Computed values

r2SCAN+rVV10 gives the Y$_{3}$Ge$_{4}$(001) (Cmcm)/Li$_{2}$S(111) (Fm-3m) interface (remark: this method failed a lab check: work of separation) a work of separation W$_{sep}$ of 0.741 J/m^2.
r2SCAN+rVV10 predicts that trigonal Ta$_{6}$CN$_{2}$ (P-31m, #162) (partner: Cu(111)) has an interfacial adhesion work W$_{adh}$ with Cu(111) at the r²SCAN+rVV10 level of 4.44 J/m^2.
r2SCAN+rVV10 gives C2/m TaAs2(100) on F-43m CuI(110) a minimum atom–atom distance between film and substrate of 2.39 Å and a dipole potential step across the interface of 0.448 eV.
DFT-r2SCAN gives Ta3MoNi2B4 (Amm2) a G of 135 GPa and a Young's modulus of 351 GPa.